crystal, case, functional, remark, result
Mo(110) surface with a 1/2 ML (2×1) oxygen overlayer in threefold sites, "O atom (in C5O5W; bonded to C; O-C 1.13 Å) of reacted W(CO)6 (split into C5O5W (on Mo and O) and CO (on Mo)), coverage 0.89 × 10¹⁴ cm⁻²", r2SCAN on r2SCAN+rVV10 geometries, other products may be lower, "ground-state Bader charge of O -1.11 e; Bader charge of O with the core hole (hole charge included) -0.72 e; number of electrons gained by the adsorbate on core-hole formation from Bader analysis, which overestimates the charge transfer 0.85"
"Si-doped InAs (F-43m, 2.8×10²⁰ cm⁻³, 1.56% of As sites substituted)", "periodic doping, neutral charge state, lattice vectors held at pristine r2SCAN+rVV10 values, SOC off", LAK on r2SCAN geometries, not checked against measurements, valence band maximum relative to the Fermi level 0.107 eV; height of the conduction-band minimum (CBM) above the Fermi energy 0.679 eV
gas-phase reaction Ti(NH2)(OMe)3 → Ti(OMe)3 + NH2, -, a collision-limit estimate on PBE0-D3(BJ), not checked against measurements, log10 of an upper bound on the high-pressure rate constant in s⁻¹ at 200 °C -16.1; log10 of an upper bound on the high-pressure rate constant in s⁻¹ at 300 °C -9.9; log10 of an upper bound on the high-pressure rate constant in s⁻¹ at 400 °C -5.5
the product complex of the gas-phase abstraction MoCl5 + SiH3 → MoCl4 + SiH3Cl, triplet, ωB97X-D3(BJ), -, "ΔS(298 K, 1 bar) relative to separated reactants -139.9 J/(mol K); sum of Hirshfeld atomic charges Σq over the fragment from reactant 1 -0.17 e; spin density summed over the first reactant's atoms 1.99"
Ge(100)-(2×1) with the dangling bond of each dimer atom saturated by H, "band of the wag of CH2 bonded to C and N (mixed with the umbrella of CH3 bonded to C; 3 modes per cell) at the reacting site after the step Ge-H* + Hf(NEtMe)4 → Ge-Hf(NEtMe)3* + HNEtMe, supercell cross-section 1.3 nm²", PBEsol, "not checked against measurements; the product may have lower forms; rough, from few k-points", "infrared band strength per cell, summed over the two in-plane axes 12 km/mol"
wurtzite-type AlN with scandium substituted on 33.3% of the cation sites, "(0001)-oriented film at -1% biaxial strain, single Al₃₂Sc₁₆N₄₈ special quasirandom structure", r2SCAN+rVV10, -, mean Bader net atomic charge on aluminum 2.50 e; mean Bader net atomic charge on scandium 1.88 e; mean Bader net atomic charge on nitrogen -2.29 e
"SiHF₂ adsorbate on IrSi(011) with Si termination, indexed with axes b < a < c", -, rev-vdW-DF2, -, "closest Si(ads)–Ir(surf) contact 2.31 Å; closest H(ads)–Ir(surf) contact 1.69 Å; r_max(F–Si), adsorbate-internal bonds 1.61 Å; silicon–hydrogen bond length in the adsorbate 1.87 Å"
the gas-phase dissociative electron attachment e⁻ + AcOEt → CH3CHOC(O)CH3⁻ + H, parent molecule: ethyl acetate, ωB97M-V//ωB97X-D3(BJ), not checked against measurements, minimum energy thermochemically required for the reaction at 0 K 3.69 eV
the gas-phase reaction W(OMe)6 + NH3 → W(NH2)(OMe)5 + MeOH, -, PBE0-D3(BJ), not checked against measurements; the barrier from the reactants' complex may be much higher, "single-step enthalpy barrier at 298 K from separated reactants 81.8 kJ mol⁻¹; entropy of the transition state relative to the separated reactants at 298 K and 1 bar, single step -190 J/(mol K)"
amorphous Ga₂O₃ (a-Ga₂O₃), "Ga atom (with a share of the trapped electrons; neighbours O at 1.89, 1.89 and 1.92 Å; nearest metal Ga at 2.44 Å; 2.37 Å from the defect) at interstitial H (charge -1; as a hydroxyl; nearest metals Ga at 2.4 Å, Ga at 2.5 Å, Ga at 2.5 Å, Ga at 2.6 Å and Ga at 2.7 Å)", r2SCAN, "such values missed their lab check; a learned potential made the glass; metals trap two of the electrons, and in HSE06 such forms are almost never as stable as charge +1; includes a lasting rearrangement of the glass", quadrupole interaction constant C_Q of the ⁷¹Ga nucleus -32.1 MHz; quadrupolar asymmetry 0.32
short-circuited metal-ferroelectric-metal capacitor of P4mm PbTiO₃(001) with SrO-terminated SrRuO₃(001) as the metal, "25 cation planes thick, ending in TiO2, cubic perovskite SrRuO3 strained to fit the film, abrupt single-domain model, planes counted from the interface that the polarization points away from", r2SCAN+rVV10, not checked against measurements, N(EF) in cation plane 1 0.011 per eV per cation; N(EF) in cation plane 2 0.0027 per eV per cation; N(EF) in cation plane 3 0.00031 per eV per cation; N(EF) in cation plane 4 0.00011 per eV per cation; N(EF) in cation plane 5 1.4e-05 per eV per cation; N(EF) in cation plane 6 4e-06 per eV per cation
amorphous InGaZnO4, "O atom (of a hydroxyl; neighbours Ga at 1.84 Å (which has 4 O), In at 2.12 Å (5 O); H at 1.042 Å; 1.04 Å from the defect) at interstitial H (charge +1; as a hydroxyl; nearest metals Ga at 2.3 Å, In at 2.7 Å, In at 2.8 Å, Ga at 2.8 Å and In at 3.0 Å)", r2SCAN, "not checked against measurements; a learned potential made the glass; without the cell's charged background, about 0.2 eV higher per unit of positive charge; with the core hole its sign may differ", "O 1s XPS binding energy shift (initial-state approximation) referenced to the mean of all O sites in the defect-free film 0.70 eV; O 1s binding energy shift without final-state effects, relative to the same atom in the absence of the defect 1.19 eV"